Calculated properties

* disilicon dinitride oxide [Cmc2_1], As-on-N substitution: HSE06 (remark: this charge state isn't settled) As–Si nearest-neighbour bond length for charge -3 2.19 angstrom, As off-site displacement, q = -3 2.26 angstrom
* α-trisilicon tetranitride [P31c], As-on-N substitution, substitutional on Wyckoff letter c (multiplicity 6), silicon coordination number 3, mean neighbour distance 1.73 Å: DD-RSH-CAM (remark: this charge state isn't settled) As–Si nearest-neighbour bond length for charge 0 2.15 angstrom, As off-site displacement, q = 0 0.77 angstrom, As–Si nearest-neighbour bond length for charge -2 2.16 angstrom, As off-site displacement, q = -2 0.60 angstrom, As–Si nearest-neighbour bond length for charge -4 2.34 angstrom, As off-site displacement, q = -4 2.04 angstrom